DFT results

We ran HISS on a Cu-on-Ti substitution (Cu(Ti)) in rutile titanium dioxide (space group P42/mnm, No. 136) (M_tot = 2 μ_B at q = -1, M_tot = 1 μ_B at q = -2) (remark: depends on the cell's size; the host also self-traps holes; such values missed their lab check) and found that its vertical emission energy if radiative (hole capture at charge -2) is 0.16 eV and its vertical photoionization energy (hole release from charge -1) is 2.06 eV.